Calculated properties

Compound, System, Theory, Remark, Result
"hydroxylated monoclinic HfO2(-111), with 2.3 terminal OH and 2.3 bridging OH per nm²", "Si atom (bonded to 3 C and Cl) of intact adsorbed SiMe3Cl, coverage 0.76 per nm²", r2SCAN+rVV10, "at best metastable, as a reacted form is lower", shortest bond length Si-C 1.85 Å; longest bond length Si-C 1.86 Å; bond length Si-Cl 2.14 Å; height above the adsorbate-free surface's top heavy atom 2.3 Å
bare 4H-SiC(11-20), surface Si atom (bonded to 3 C; 0.3 Å below the surface's top heavy atom; one of 8 alike), r2SCAN+rVV10, -, shortest bond length Si-C 1.75 Å; longest bond length Si-C 1.84 Å